Formula & Space group & Case & Functional & Result & experiment \\
\hline
galena (PbS) & - & (001)-oriented surface, 8.9 Å film & PBEsol & ionization potential (IP) 4.43 eV & PbS (Fm-3m): ionisation energy = 5 eV (photoemission threshold) \\
Al$_5$GaN$_6$ & No. 157 & - & PBE & lattice parameter along the a axis 5.442 angstrom; c-axis length 5.061 angstrom; density 3.693 g/cm^3; average distance from each atom to its closest neighbor 1.907 angstrom; minimum nearest-neighbour distance 1.894 angstrom & - \\